[hybrid DFT (HSE06)] regular Si–O bond near the SiO₂/GaN(11̄00) interface, 1.3 Å into the amorphous SiO2 from interface 1, total charge 0, reaction: among the atoms of Si-O + a free H atom, a step that forms O-H (remark: one path at one site in one model; a more direct path may be much lower; not checked against measurements): energy of the transition state relative to the neutral site alone and a free H atom = 1.24 eV
[LC-ωPBE] regular Si-O bond near the interface of amorphous SiO₂ on β-Ga₂O₃(2̄01), 1.7 Å into the amorphous SiO2 from interface 1, total charge 0, reaction: Si-O + a free H atom → Si• + H-O (remark: one path at one site in one model; the bonds that change differ from those named; an end point may not be fully relaxed; a higher saddle may be missing; more than one step, with one saddle converged; not checked against measurements): energy of the transition state relative to the neutral site alone and a free H atom = 1.42 eV